Computed values

Q: What does r²SCAN give for NaAc₂OsO₆ in P2₁/c, #14?
A: The magnitude of the Os spin magnetic moment with spin-orbit coupling is 1.33 μ_B.

Task: estimate the r²SCAN result for Ra₃NpO₆ in C2/m, #12.
Answer: magnitude of the Np spin magnetic moment with spin-orbit coupling 0.96 μ_B

Task: estimate the r2SCAN+U result for Ca2CoTe4O10Cl2 in P-1.
Answer: magnitude of the Co spin magnetic moment with spin-orbit coupling 2.57 μ_B

Task: estimate the r²SCAN result for TaMnP in Pnma, #62.
Answer: magnitude of the Mn spin magnetic moment with spin-orbit coupling 2.31 μ_B

Task: estimate the r2SCAN+rVV10 result for KNpCl₆ in R3̄, #148.
Answer: magnitude of the Np spin magnetic moment with spin-orbit coupling 1.99 μ_B

Task: estimate the r²SCAN result for LiCuNp₂O₂Te₂ in P4̄m2, #115.
Answer: magnitude of the Np spin magnetic moment with spin-orbit coupling 3.21 μ_B

Q: What does r2SCAN+U give for Ba₃In₂PuO₉ in P3̄m1, #164?
A: The magnitude of the Pu spin magnetic moment with spin-orbit coupling is 1.98 μ_B.

Task: estimate the r²SCAN result for W₃Fe in Cmmm, #65.
Answer: magnitude of the Fe spin magnetic moment with spin-orbit coupling 2.63 μ_B

Q: What does r²SCAN give for La2FeSn2 in C2/m?
A: The magnitude of the Fe spin magnetic moment with spin-orbit coupling is 2.98 μ_B.

Q: What does r²SCAN give for TiIrAl₃ in Pm3̄m, #221?
A: The magnitude of the Ti spin magnetic moment with spin-orbit coupling is 1.10 μ_B.

Q: What does r2SCAN+U give for Tl₂HgNpBr₆ in R3, #146?
A: The magnitude of the Np spin magnetic moment with spin-orbit coupling is 2.84 μ_B and the net spin magnetisation including spin-orbit coupling is 2.88 μB per formula unit.

Task: estimate the r²SCAN result for Bi₂PdIrO₈ in P2/m, #10.
Answer: magnitude of the Ir spin magnetic moment with spin-orbit coupling 0.50 μ_B

Q: What does r2SCAN+U give for Cs2UTeI5 in I4mm?
A: The magnitude of the U spin magnetic moment with spin-orbit coupling is 1.61 μ_B and the magnitude of the Te spin magnetic moment with spin-orbit coupling is 0.18 μ_B.

Q: What does r²SCAN give for HfZr₄Co₅ in P4/mmm, #123?
A: The magnitude of the Hf spin magnetic moment with spin-orbit coupling is 0.20 μ_B, the magnitude of the Zr spin magnetic moment with spin-orbit coupling is 0.22 μ_B, the magnitude of the Co spin magnetic moment with spin-orbit coupling is 1.49 μ_B and the net spin magnetisation including spin-orbit coupling is 4.85 μB per formula unit.

Q: What does r2SCAN+rVV10 give for Pb2PuI6 in C2/m?
A: The magnitude of the Pu spin magnetic moment with spin-orbit coupling is 5.30 μ_B and the net spin magnetisation including spin-orbit coupling is 5.61 μB per formula unit.

Task: estimate the r2SCAN+U result for TlMnMoO₆ in P312, #149.
Answer: magnitude of the Mn spin magnetic moment with spin-orbit coupling 2.71 μ_B and net spin magnetisation including spin-orbit coupling 3.30 μB per formula unit

Task: estimate the r²SCAN result for BaRhTeO₆ in P312, #149.
Answer: magnitude of the Rh spin magnetic moment with spin-orbit coupling 0.50 μ_B

Q: What does r2SCAN+rVV10 give for CaMn₂Sb₂ in P3̄m1, #164?
A: The magnitude of the Mn spin magnetic moment with spin-orbit coupling is 4.22 μ_B.

Task: estimate the r2SCAN+U result for Cu₂Mn₃Sn(PO₄)₆ in P1, #1.
Answer: magnitude of the Cu spin magnetic moment with spin-orbit coupling 0.75 μ_B and net spin magnetisation including spin-orbit coupling 3.00 μB per formula unit

Task: estimate the r²SCAN result for NiIr₂S₄ in Fd3̄m, #227.
Answer: magnitude of the Ni spin magnetic moment with spin-orbit coupling 0.83 μ_B

Q: What does r2SCAN+U+rVV10 give for TlIn₂TiI₆ in P1, #1?
A: The magnitude of the Ti spin magnetic moment with spin-orbit coupling is 0.98 μ_B and the net spin magnetisation including spin-orbit coupling is 1.01 μB per formula unit.

Q: What does r2SCAN+rVV10 give for Rb₃Ac₂PuTe₆ in C2/m, #12?
A: The magnitude of the Pu spin magnetic moment with spin-orbit coupling is 4.82 μ_B and the net spin magnetisation including spin-orbit coupling is 4.87 μB per formula unit.

Q: What does r2SCAN+rVV10 give for K3Tl2US6 in P-1?
A: The magnitude of the U spin magnetic moment with spin-orbit coupling is 0.51 μ_B.

Q: What does r²SCAN give for Hf3V2Al6 in Pmmn?
A: The magnitude of the V spin magnetic moment with spin-orbit coupling is 1.48 μ_B.